Computed values

At the HSE level, tetragonal Rb2MgSiS4 in I-42m, no. 121 shows a cell volume per atom of 25.9 Å³/atom.
According to r²SCAN, monoclinic WAs2 in C2/m, no. 12 ((001) biaxial strain, ε = -0.5%) has a softest optical mode frequency at q = 0 (negative if unstable) of 122.2 1/cm.
At the DD-RSH-CAM level, monoclinic ScGaN2 in C2/m, no. 12 shows a calculated bandgap of 2.66 eV.
According to r²SCAN, MgCdZn4Se4STe in P1 has an orientationally averaged effective hole mass (harmonic average) of 0.367 mₑ, a maximum zone-centre phonon frequency ω_max of the modelled cell of 339.9 1/cm and a formation energy referenced to the P1 phases of Mg2Zn4Se4STe and Cd2Zn4Se4STe of 3.499 meV/atom.
At the MACE-MPA-0+D3(BJ) (machine-learned potential) level, monoclinic POFCl2 in P21/c, no. 14 (6 GPa) shows a cell volume per atom of 16.9 Å³/atom.
According to MACE-MPA-0 (machine-learned potential), Mg2V4CN in P-3m1 has a Voigt–Reuss–Hill shear modulus of 57.03 GPa, an aggregate Young's modulus Y (VRH) of 147.6 GPa, a c11 of 204.6 GPa, a c12 of 76.93 GPa, a c13 of 81.07 GPa and a c33 of 187.6 GPa.
At the r²SCAN level, tetragonal GaAsS4 in I-4, no. 82 (lattice fixed to that of InAsS4) shows a mean nearest-neighbour distance of 2.213 Å and a mean bond length between the Ga site and its 4 nearest neighbours of 2.306 Å.
According to PET-OMAD-S (machine-learned potential), trigonal Zn3Pb3Se5Te in P3m1, no. 156 has a softest optical mode frequency at q = 0 (negative if unstable) of -38.70 1/cm.